Calculated properties

r²SCAN+rVV10 gives Cs3Al2P3 (space group #11) a modulus of rigidity (G) of 17.0 GPa, a modulus of elasticity of 42.3 GPa, a lateral contraction ratio ν of 0.24, a ρ of 3.87 g/cm^3, a bulk modulus B of 27.7 GPa and a universal anisotropy index A^U of 0.79. r²SCAN gives CaMg3O4 (space group #47) a c-axis hole mass m_h,c of 1.3 m_0, a hole effective mass along [010] of 1.6 m_0 and a m*_h,a of 3.6 m_0.